[r²SCAN+rVV10] slab model of the orthorhombic Pbcn ZrO2 (111) surface (free-standing, 4 cation layers), indices defined for lattice constants 5.0, 5.6, 5.2 Å, nothing adsorbed (remark: not checked against measurements; the Pbcn crystal isn't quite a minimum; it may have no barrier to the lower form; only metastable): avg. bond length of surface O (CN = 2) = 2.00 Å, average Bader charge of 2-fold coordinated surface O = -1.27 e, avg. bond length of surface O (CN = 3) = 2.14 Å, average Bader charge of 3-fold coordinated surface O = -1.36 e
[PBE0-D3(BJ)/SMD//B3LYP-D4] the aqueous oxidation of the Si-H bond of Si(AsH2)(SiH3)(OH)-H (a cluster model of silicon with arsenic) by peracetic acid, 3 further explicit waters, etchant at 1 mol/L, an alternative to the lowest path found, multistep oxidation (remark: this method missed its lab check): overall free-energy barrier ΔG‡ (25 °C, largest climb from the reactants or any earlier minimum) = 95.9 kJ mol⁻¹